Q: What does DFT-r2SCAN give for La4Zn5P [Immm]?
A: The net magnetization is 0.00 μ_B/atom.